First-principles data

When KBaAs (space group P-62m, hexagonal) is calculated with SevenNet-0 (machine-learned potential), the average volume per atom is 36.6 A^3/atom. We ran rVV10 on ordered VSe1.75S0.25 (space group P3m1, trigonal) (magnetic moments reversed on every other (0001) plane) and found that its average volume per atom is 20.5 A^3/atom. We ran HSE06 on AgSnGaF6 (space group P3) (-1.5% biaxial strain in the (0001) plane) and found that its theoretical energy band gap is 5.03 eV. When CoPtNi2Si4 (space group I4mm, tetragonal) is calculated with HISS, the density of electronic states g(E) within roughly 0.2 eV on either side of the Fermi level is 0.173 states/eV per atom. When SiO2 (space group I4/m) is calculated with PBEsol (remark: doubtful), the hole effective mass (harmonic mean over directions) is 8.385 m_e. We ran HSE06+D3 on C3H20N4S10 (space group Fmm2) and found that its theoretical energy band gap is 2.46 eV. When AgAuZnSiTe4 (space group I-4, tetragonal) is calculated with PBEsol, the bulk modulus B is 53 GPa. When ordered Sn0.375Ge0.375Si0.25 (space group R3m, rhombohedral) is calculated with vdW-DF (remark: doubtful: it includes the strain energy of another functional's geometry), the formation energy is 0.20 eV per atom. We ran PBEsol on RbCoO2 (space group P63/mmc) and found that its average volume per atom is 11.7 A^3/atom. When HfZrAg8 (space group C2/m) (+3.6% uniaxial strain along [100], other dimensions held) is calculated with HSE06, the theoretical energy band gap is 0.00 eV. When TaFe2Al (space group P4/mmm) is calculated with WC (remark: without LO-TO splitting), the highest phonon wavenumber at q = 0 (without LO–TO splitting) is 382 cm-1. We ran r²SCAN on Cu3Se2 (space group R32, rhombohedral) (P = 8 GPa) and found that its cell length a is 6.110 angstrom, its c lattice constant is 7.172 angstrom, its volumetric mass density is 7.489 g/cm^3, its average distance from each atom to its closest neighbor is 2.400 angstrom, its minimum first-shell coordination distance d_min of Cu is 2.400 angstrom and its longest Cu bond length in the first coordination shell is 2.578 angstrom. In experiments on Cu3Se2 (umangite, P-421m) at ambient pressure, the density is 6.604 g/cm³ (X-ray density). When Lu3C2 (space group P-3m1, trigonal) is calculated with HSE06, the density of electronic states g(E) within roughly 0.2 eV on either side of the Fermi level is 0.241 states/eV per atom, the isotropic shear modulus μ (Hill approximation) is 32.35 GPa, the isotropic Young's modulus in the Voigt–Reuss–Hill (VRH) scheme is 82.60 GPa, the C11 is 195.2 GPa, the C12 is 47.11 GPa and the C13 is 13.59 GPa. We ran PBEsol on GdAgSe2 (space group I4_1md, tetragonal) and found that its theoretical energy band gap is 0.41 eV. When FeCoNi2 (space group I4/mmm, tetragonal) is calculated with PET-OMat-S (machine-learned potential), the wavenumber of the lowest-lying optical phonon at the Brillouin zone centre (negative if imaginary) is 188.1 cm-1. We ran HSE06 on SrCo3 (space group R-3m, rhombohedral) and found that its density of electronic states g(E) within roughly 0.2 eV on either side of the Fermi level is 0.538 states/eV per atom, its spin polarization near the Fermi level is -42.97 % and its largest local spin magnetic moment μ_spin is 2.055 Bohr magnetons. When Cr5B3 (space group I4/mcm, tetragonal) (+1.12% shear deformation between [001] and [100]) is calculated with HSE06, the density of electronic states g(E) within roughly 0.4 eV on either side of the Fermi level is 0.518 states/eV per atom, the strain-induced change in total energy is 0.825 meV atom⁻¹ and the tangential stress is 2.663 GPa. We ran HSE06 on ZrIrCo4 (space group F-43m, cubic) (uniaxial strain ε = +1% along [001]) and found that its magnetic moment is 1.41 Bohr magnetons per atom. We ran TASK on EuBr3 (space group Cmcm) and found that its largest local spin magnetic moment μ_spin is 6.159 Bohr magnetons. We ran GFN1-xTB (tight binding) on SnSi6C7 (space group Imm2, orthorhombic) and found that its average volume per atom is 11.5 A^3/atom. When half-Heusler UPtSn is calculated with HSE06, the theoretical energy band gap is 0.00 eV. When ScLiAlSn (space group Pmmm, orthorhombic) is calculated with r²SCAN, the volumetric mass density is 4.305 g/cm^3, the average distance from each atom to its closest neighbor is 2.994 angstrom, the cell length a is 4.226 angstrom, the b-axis length is 4.242 angstrom, the c lattice constant is 4.252 angstrom and the mean Li-site bond distance (CN = 12) is 2.998 angstrom. When C7H4BrNS (space group P2_1, monoclinic) (P = 3 GPa) is calculated with GW (G0W0@PBEsol), the theoretical min. direct gap is 3.858 eV. We ran r²SCAN on Ba2SrScTi2O9 (space group P-3m1) and found that its average volume per atom is 13.1 A^3/atom. We ran HSE06 on ordered Ta0.5Nb0.5Sn2 (space group I422, tetragonal) and found that its wavenumber of the lowest-lying optical phonon at the Brillouin zone centre (negative if imaginary) is 84.89 cm-1. We ran B3PW91 on C10H4Cl2N4Se4 (space group P2_1/c, monoclinic) and found that its theoretical energy band gap is 2.56 eV. We ran PET-OMAD-S (machine-learned potential) on LiIn2Se3I (space group Cm, monoclinic) and found that its formation energy is -0.72 eV per atom. We ran r²SCAN on Nb4Co3Ni3Cu2 (space group Pm) (-1.6% biaxial strain in the (001) plane) and found that its cell length a is 4.703 angstrom, its b-axis length is 7.552 angstrom, its c lattice constant is 4.834 angstrom, its volumetric mass density is 9.414 g/cm^3, its average distance from each atom to its closest neighbor is 2.449 angstrom and its minimum first-shell coordination distance d_min of Nb is 2.659 angstrom. When HfTiFe3As2 (space group R3m, rhombohedral) is calculated with HSE06 (remark: doubtful: two programs disagree under PBEsol), the index of refraction n for 589 nm light is 5.577, the extinction coefficient at 589 nm is 0.433 and the extinction coefficient at 193 nm is 2.366. When CoNi3GeSi3 (space group R3, rhombohedral) (-3% (0001) biaxial strain) is calculated with PBEsol, the density of electronic states g(E) within roughly 0.2 eV on either side of the Fermi level is 0.395 states/eV per atom, the strain-induced change in total energy is 21.22 meV atom⁻¹ and the average in-plane stress (tensile positive) is -10.29 GPa. When Cu2HgTiS2Se2 (space group Fmm2) is calculated with PBEsol, the formation energy is -0.53 eV per atom. When Ni3Au8 (space group C2/m, monoclinic) is calculated with r²SCAN, the formation energy is 0.09 eV per atom.